Simulation summary

Calculations on a free-standing (011) film of 8 cation layers cut from monoclinic (P21/c) ZrO2 (with 1 H2O taken up on each face per 38 Å² cell) with one-shot HSE06 on r²SCAN+rVV10 orbitals and geometries (remark: not checked against measurements) yield a formation energy relative to monoclinic P21/c bulk and gas-phase H2O at 0 K of 181.5 meV per cation.
With LDA on r²SCAN+rVV10 geometries, we obtain for an unsupported 6-cation-layer HfO2 (100) slab cleaved from the monoclinic P21/c phase (27 Å² surface cell, 1 H2O added to each of the top and bottom faces) (remark: not checked against measurements) a formation energy relative to monoclinic P21/c bulk and gas-phase H2O at 0 K of 198.8 meV per cation.
With one-shot HSE06 on r²SCAN+rVV10 orbitals and geometries, we obtain for a free-standing (010) film of 6 cation layers cut from non-polar orthorhombic (Pbcn) Hf0.5Zr0.5O2 (indexed on a 4.9 × 5.7 × 5.2 Å cell, Hf and Zr in alternate planes, with 1 H2O taken up on each face per 26 Å² cell) (remark: not checked against measurements; it may have no barrier to the lower form; only metastable) a formation energy relative to monoclinic P21/c bulk and gas-phase H2O at 0 K of 236.3 meV per cation.